Cd2SnBr6, sheet, in the unit cell of Mg2SnBr6 by PBE+D3(BJ) → calculated band gap 2.69 eV
HfSi5N8 (Pm), +3.6% biaxial strain in the (001) plane by HSE06@PBE → calculated band gap 4.31 eV
silicon diselenide (#72), in the unit cell of SiS2 by PBE+D3(BJ) → calculated band gap 1.06 eV [experimental value: unstrained SiSe2 (phase not stated): band gap = 2.4 eV]
In4Al2As5Sb (#1) by mBJ → calculated band gap 0.47 eV